Computed values

Calculations on diethylzinc adsorbed on a full inhibitor layer of (dimethylamino)trimethylsilane (bound by SiMe3(NMe2) + H* → SiC3H9* + C2H7N; 2.8 per nm²), less one molecule per cell, on amorphous SiO2 with 4.1 OH per nm² (1.45 nm² cell, gas at 10 Pa) with transition-state theory on optB88-vdW//r2SCAN+rVV10 (remark: not checked against measurements; one patch of a glass that a learned potential made; the slab has a lower form; with estimated vibrations) yield a log10 of the fractional coverage of physisorbed or chemisorbed intact molecules in equilibrium with the gas at 250 °C, not counting reactions of -5.1.

Calculations on MoCl5 adsorbed on a full inhibitor layer of HCOOH (bound by HCOOH → CHO2* + ½ H2; 7.2 per nm²), less one molecule per cell, on clean molybdenum (110) surface (1.54 nm² slab cell, gas phase at 10 Pa) with transition-state theory on optB88-vdW//r2SCAN+rVV10 (remark: not checked against measurements; with estimated vibrations) yield a log10 of the fractional coverage of physisorbed or chemisorbed intact molecules in equilibrium with the gas at 400 °C, not counting reactions of 0.0.

With transition-state theory on ωB97M-V//r2SCAN+rVV10, we obtain for butanoic acid adsorbed on a-Si3N4 with an areal density of 4.3 per nm² for NH2 and 4.3 per nm² for NH (1.16 nm² slab cell, gas phase at 10 Pa) (remark: not checked against measurements; one patch of a glass that a learned potential made; the slab has a lower form) a log10 of the fractional coverage of physisorbed or chemisorbed intact molecules in equilibrium with the gas at 250 °C, not counting reactions of -4.1.

Calculations on MoF6 adsorbed on a full inhibitor layer of acetic acid (bound by AcOH + OH* → C2H3O2* + H2O; 5.4 per nm²), less one molecule per cell, on a-Al2O3 (7.2 OH/nm²) (1.11 nm² slab cell, gas phase at 10 Pa) with transition-state theory on r2SCAN+rVV10 (remark: not checked against measurements; one patch of a glass that a learned potential made; the reference layer relaxed to a lower form; the slab has a lower form; with estimated vibrations) yield a log10 of the fractional coverage of physisorbed or chemisorbed intact molecules in equilibrium with the gas at 400 °C, not counting reactions of -8.0.

Calculations on MoF6 adsorbed on a full inhibitor layer of butanal (bound by butanal → C4H7O* + ½ H2; 5.6 per nm²), less one molecule per cell, on bare TiN(100) (1.78 nm² cell, gas at 10 Pa) with transition-state theory on rev-vdW-DF2//r2SCAN+rVV10 (remark: not checked against measurements; with estimated vibrations) yield a log10 of the fractional coverage of physisorbed or chemisorbed intact molecules in equilibrium with the gas at 400 °C, not counting reactions of 0.0.

Calculations on bis(ethylcyclopentadienyl)ruthenium adsorbed on a full inhibitor layer of pyrrole (bound by pyrrole → C4H4N* + ½ H2; 4.0 per nm²) on bare Cu(111) (1.48 nm² cell, gas at 10 Pa) with transition-state theory on optB88-vdW//r2SCAN+rVV10 (remark: not checked against measurements; with estimated vibrations) yield a log10 of the fractional coverage of physisorbed or chemisorbed intact molecules in equilibrium with the gas at 250 °C, not counting reactions of -3.2.

Calculations on 1-hexyne adsorbed on clean tungsten (110) surface (1.13 nm² slab cell, gas phase at 10 Pa) with transition-state theory on optB88-vdW//r2SCAN+rVV10 (remark: not checked against measurements) yield a log10 of the fractional coverage of physisorbed or chemisorbed intact molecules in equilibrium with the gas at 250 °C, not counting reactions of 0.0.

With transition-state theory on r2SCAN+rVV10, we obtain for bis(ethylcyclopentadienyl)ruthenium adsorbed on a full inhibitor layer of (dimethylamino)trimethylsilane (bound by SiMe3(NMe2) + H* → SiC3H9* + C2H7N; 2.5 per nm²), less one molecule per cell, on a-HfO2 (6.7 OH/nm²) (1.19 nm² slab cell, gas phase at 10 Pa) (remark: not checked against measurements; one patch of a glass that a learned potential made; with estimated vibrations) a log10 of the fractional coverage of physisorbed or chemisorbed intact molecules in equilibrium with the gas at 250 °C, not counting reactions of -5.1.

Calculations on bis(ethylcyclopentadienyl)ruthenium adsorbed on a full inhibitor layer of acetylacetone (enol) (bound by Hacac → C5H7O2* + ½ H2; 2.5 per nm²) on clean ruthenium (0001) surface (1.57 nm² slab cell, gas phase at 10 Pa) with transition-state theory on optB88-vdW//r2SCAN+rVV10 (remark: not checked against measurements; with estimated vibrations) yield a log10 of the fractional coverage of physisorbed or chemisorbed intact molecules in equilibrium with the gas at 250 °C, not counting reactions of -4.0.